Computed values

compound	method	result
TbTe (100)/La2SiO5 (010) stack	r²SCAN+rVV10	shortest distance across 2.13 Å; interface dipole 1.71 eV
Mo2N/3C-SiC (110) interface	r²SCAN	interface energy 1.96 J/m²